Within r2SCAN, a Zn atom (bonded to 4 O; 3.86 Å from the defect) at an O vacancy (charge 0; the missing O was bonded to 1 In and 2 Ga; nearest metals Ga at 1.5 Å, Ga at 1.6 Å, In at 2.3 Å, Zn at 3.1 Å and Ga at 3.4 Å) in amorphous phase of In-Ga-Zn-O with 1:1:2 cation stoichiometry (remark: such values missed their lab check; a learned potential made the glass) is found to have a ⁶⁷Zn quadrupole coupling constant (C_Q) of -21.8 MHz and an asymmetry parameter η of the electric field gradient tensor of 0.50. A Zn atom (bonded to 5 O at 1.96 to 2.35 Å) in amorphous phase of In-Ga-Zn-O with 1:3:6 cation stoichiometry (melt-quench model no. 2, without defects) was studied in r2SCAN (remark: such values missed their lab check; a learned potential made the glass; the sign means little, as η is near 1), where its ⁶⁷Zn quadrupole coupling constant (C_Q) equals -16.9 MHz and its asymmetry parameter η of the electric field gradient tensor equals 0.95. Within HSE06 on r2SCAN geometries, a Zn atom (bonded to 4 O; 2.65 Å from the defect) at an O vacancy holding two H (charge +2; as one H on metal and a hydroxyl; the missing O was bonded to 2 In, 1 Ga and 1 Zn; nearest metals Ga at 1.7 Å, Zn at 2.0 Å, In at 2.6 Å, In at 2.9 Å and Ga at 3.1 Å) in low-density non-crystalline InGaZnO4 (mass density 5.53 g/cm³) (remark: such values missed their lab check; a learned potential made the glass) is found to have a ⁶⁷Zn quadrupole coupling constant (C_Q) of 20.9 MHz. A Zn atom (bonded to 4 O at 1.88 to 2.24 Å) in amorphous phase of In-Ga-Zn-O with 2:1:1 cation stoichiometry (melt-quench model no. 6, without defects) was studied in HSE06 on r2SCAN geometries (remark: such values missed their lab check; a learned potential made the glass), where its ⁶⁷Zn quadrupole coupling constant (C_Q) equals 36.5 MHz.